Calculated properties

Formula, Space group, System, Method, Remark, Result
monoclinic HfO2, P21/c, "tungsten-oxygen pair (W_{Hf}–O_{i}), charge +1, spin 1/2, about C1 symmetry, nucleus: O with 3 Hf at 2.05 to 2.11 Å, 4.35 Å from the atom with the most spin", HSE, this charge is never the stable one, ¹⁷O HFC principal value Aii (lowest in magnitude) -2.24 MHz; oxygen-17 hyperfine interaction tensor eigenvalue with the middle absolute value -2.35 MHz; ¹⁷O HFC principal value Aii (greatest in magnitude) -11.0 MHz; core-polarization contribution to the ¹⁷O isotropic hyperfine coupling constant 2.25 MHz
"NiCl2 on δ-Ni2Si(100) in the b < a < c setting, Ni-terminated, precovered with CH3 (7.6 nm⁻²)", -, simulation cell of 1.05 nm² in the surface plane, RPBE//rev-vdW-DF2, the same calculation in rev-vdW-DF2 missed its lab check on clean surfaces; the search may have missed a lower arrangement of the layer, ΔE_ads (negative for stable adsorption) 0.45 eV; adsorption energy difference from the bare surface (positive if weaker) 3.20 eV
ordered Hf0.5Zr0.5O2, P21, "palladium-for-zirconium substitution (Pd_{Zr}), ordered phase of the alloy, optimal growth conditions for incorporation, chemical potentials of -0.08 eV (Pd) and -9.04 eV (Zr) relative to their elemental references", r²SCAN with HSE06 band edges, not checked against measurements, formation energy in the -3 charge state with the Fermi level at the valence band maximum 10.79 eV; formation energy in the -4 charge state with the Fermi level at the valence band maximum 14.96 eV; E_form (EF at midgap) 1.28 eV
[Sn(C6H4O2)2]²⁻ anion in water, -, "seesaw, singlet, ligand bound by 4 phenolic O; ligand, in any protonation state: catecholate", B3LYP-D4/C-PCM with 12 explicit outer waters, -, average bond distance between Sn and the ligand's phenolic O 2.259 Å; number of hydrogen bonds accepted from the solute by outer-shell water molecules 0.00; no. of H-bonds accepted from outer H₂O 7
"MFM capacitor at 0 V (ferroelectric: Pca21 Hf0.5Zr0.5O2 (111), both electrodes: Pt (111))", -, "6 cation planes thick, ordered alloy, fcc Pt strained to fit the film, abrupt single-domain model, polarization counted from cubic fluorite, with 1/2 O added and 1/2 H added for each outermost cation at its top interface, polarized away from the top interface", PBEsol on r²SCAN+rVV10 geometries, not checked against measurements; an electrode reconstructed; an electrode reconstructed in the reference capacitor, top-interface n-type SBH change from its stoichiometric value 0.48 eV
low quartz (SiO2), -, "carbon-zirconium pair (C_{Si}–Zr_{Si}), charge +1, spin 1/2, about C1 symmetry, nucleus: Si with 4 O at 1.61 to 1.62 Å, 3.91 Å from the atom with the most spin", r²SCAN on HSE06 geometries, -, net spin within the atom's Voronoi cell 0.000 electrons
"GaN(0001), with three Cl for every four top Ga atoms", -, "top Ga atom (originally bonded to 3 N and 2 Cl) carrying 1 OH (the surface has 1 Cl fewer), 1.05 nm² cell", r²SCAN+rVV10, the polar slab has an unscreened field, "Bader charge on Ga 1.75 e; Q_Bader(ligands, total) -0.65 e; outward shift of the Ga atom 0.02 Å; shortest bond length between the Ga atom and the surface 1.96 Å; remaining back-bond count of the Ga atom to the surface 4"
Ru(dmpd)2 adsorbed on Ru(0001) precovered with 7.5 NH per nm², -, "1.59 nm² cell, dmpd: 2,4-dimethylpentadienyl", rev-vdW-DF2, this method missed its lab check on clean surfaces; the layer has a lower arrangement that the search missed; it binds differently on the clean surface, adsorption energy difference from the bare surface (positive if weaker) 1.19 eV
Y-for-W substitution in amorphous W36Si14N50, -, site-averaged, PBEsol on r²SCAN geometries, not checked against measurements; a learned potential made the glass, substitution energy with bulk Y and bulk W as reference states -2.00 eV
MoC, P-6m2, "silicon diffusion via vacancies, on the Mo sublattice, in a pair with one Mo vacancy", r²SCAN, not checked against measurements, solute–vacancy binding enthalpy at 0 K (positive when the pair is bound) 0.98 eV
a single Ge adatom on Cu(111), -, -, GGA-PBEsol, not checked against measurements, adsorption energy referenced to the isolated gas-phase atom (negative if bound) -3.943 eV
"hydroxylated α-Al2O3(0001), with 15.3 bridging OH per nm²", -, "band of the twist of CH2 bonded to two C (the lower in wavenumber of 2 such; one mode per cell) at the reacting site after the step Ru(chd)(CO)3 → Ru(chd)(CO)2* + CO (chd = 1,3-cyclohexadiene), 1.4 nm² cell", rev-vdW-DF2, such values missed their lab check in r2SCAN+rVV10; the product may have lower forms, harmonic vibrational wavenumber ν̃ 1168 cm⁻¹